RPBE//rev-vdW-DF2 gives the H-transfer step from adsorbed MoO2(C2H5)Cl to the Mo(110) surface, MoO2(C2H5)Cl* → MoO2(C2H4)Cl* + H* an activation barrier from the adsorbed reactant of 0.80 eV.
HSE06 gives substitutional N at the O site in amorphous InGaZnO4 quenched at 270 K/ps (nearest neighbors of the original O atom: Ga (1.90 Å), Zn (1.98 Å), Zn (2.05 Å), In (2.19 Å)) (remark: a learned potential made the glass; not checked against measurements, and a related check on crystals missed; one site in one model) a reaction energy of filling the O vacancy (negative if favourable) (from ½N2, charge 0 when empty and -1 when filled, Fermi level at the conduction band minimum) of -0.28 eV and a reaction energy of filling the O vacancy (negative if favourable) (from ½N2, charge +2 when empty and -1 when filled, Fermi level at the conduction band minimum) of 0.68 eV.
HSE06 predicts that a C(Si)-H(i) pair in beta-silicon nitride (P63/m, No. 176) (total magnetic moment 0 μB for q = -1 and 1 μB for q = -2) (remark: it has rearranged away from the named sites; one charge is never the lowest (negative U); one vibration describes it poorly; from an extrapolated curve; such values missed their lab check) has a Huang Rhys factor (charge -2, from the geometry of charge -1) of 44.
r2SCAN predicts that an O atom (bonded to 2 Ga and 2 Zn; 3.77 Å from the defect) at interstitial H (charge +1; as a hydroxyl; nearest metals Ga at 2.4 Å, Zn at 2.5 Å, Zn at 2.5 Å, Ga at 2.7 Å and Ga at 2.8 Å) in non-crystalline Ga-Zn oxide of metal composition Ga:Zn = 2:1 (remark: not checked against measurements; a learned potential made the glass; without the cell's charged background, about 0.2 eV higher per unit of positive charge; with the core hole its sign may differ) has an initial-state O 1s binding-energy shift (relative to its element's mean in the defect-free film) of 0.22 eV and an initial-state O 1s binding-energy shift (relative to the same atom without the defect) of 0.06 eV.
r2SCAN predicts that an O atom (neighbours Ga at 1.93 Å (which has 5 O), Ga at 1.96 Å (3 O), In at 2.19 Å (5 O); 2.74 Å from the defect) at an O vacancy holding two H (charge +1; as H2; the missing O was bonded to 3 Ga; nearest metals Ga at 1.9 Å, Ga at 2.4 Å, Ga at 2.8 Å, Ga at 3.0 Å and Ga at 3.2 Å) in amorphous In-Ga-Zn-O (In:Ga:Zn = 1:4:1) (remark: a learned potential made the glass; this form is never the stable one in HSE06) has a net s spin on the atom (in its PAW sphere) of 0.007 electrons and a net p spin on the atom (in its PAW sphere) of 0.047 electrons.
HSE06 on r2SCAN geometries gives an In atom (bonded to 5 O at 2.08 to 2.15 Å) in amorphous In-Ga-Zn-O (In:Ga:Zn = 5:1:6) (quenched structure 1, no defects) (remark: such values missed their lab check, which had only other elements; a learned potential made the glass) a quadrupole coupling C_Q of ¹¹⁵In of 268 MHz.
r2SCAN+rVV10 predicts that one W atom on free-standing pristine monolayer h-BN (where it lands) (remark: this method missed its lab check) has a distance from the sheet's mid-plane of 2.73 Å.
r2SCAN+rVV10 gives CoCp(CO)2 adsorbed on amorphous HfO2 with 6.7 OH per nm² (coverage 0.84 per nm², intact) (remark: one small patch, and a learned potential made the glass) a deformation energy of the surface of 0.06 eV, a deformation energy of the adsorbate of 0.01 eV, an interaction energy of the deformed adsorbate and surface of -1.09 eV and a nonlocal dispersion term of the adsorption energy of -0.54 eV.